formula & symmetry & system & method & result \\
\hline
NaFeF₃ & Cmcm, orthorhombic & (1 1 0) surface plane, 12.1 Å film & GGA-PBE & surface formation energy 0.43 J/m2 \\
Zr₂TiSnN₄Cl₄ & Fmm2, orthorhombic & - & r²SCAN+D3(BJ) & formation energy from the elements -1.57 eV/atom \\